[rev-vdW-DF2] bimolecular surface reaction of CH3CH2OH and N(CH3)2 adsorbates to HN(CH3)2 and CH3CH2O adsorbates on the (110) face of molybdenum (remark: this method missed its lab check): barrier height from the separately adsorbed reactants = 0.44 eV
[rev-vdW-DF2] reaction Ru(dmbd)(CO)3* + O* → Ru(CO)3* + CH3C(CH2)C(CH3)CH2O* on Ru(10-15), dmbd: 2,3-dimethylbutadiene (remark: this method missed its lab check; only an estimate, as no saddle converged): barrier height from the separately adsorbed reactants = 2.60 eV
[rev-vdW-DF2] the reaction acac* + NH3* → Hacac* + NH2* on Ir(111), Hacac: acetylacetone (enol), acac: acetylacetonate (remark: this method missed its lab check): barrier height from the separately adsorbed reactants = 1.02 eV
[RPBE//rev-vdW-DF2] reaction Rh(EtCp)* + O* → Rh* + cyclo[C(CH2CH3)(O)CHCHCHCH]* on Rh(111) (remark: the saddle is only one stage's, and another may be higher; a much lower path may exist; DFT didn't follow the whole path): barrier height from the separately adsorbed reactants = 2.34 eV